First-principles data

Task: estimate the PBEsol result for TiTaAlC (space group P-3m1) (P-3m1 order with 0% unlike pairs).
Answer: N(E) within ~0.4 eV of E_F 0.318 states/eV per atom

Q: What does PBE0@PBE give for trigonal Mg6S5Se (space group P3m1) (ε_biax = +2% in the (10-10) plane)?
A: The theoretical E_g^dir is 4.165 eV.

Task: estimate the PBEsol result for rhombohedral MgZn5O6 (space group R3).
Answer: lowest ω_opt(Γ) (< 0 if imaginary) 93.84 cm^-1

Q: What does HSE06 give for monoclinic CrTaTe4 (space group P2/m) (alternating spin-up and spin-down (100) planes)?
A: The largest atomic spin magnetic moment is 3.287 μ_B.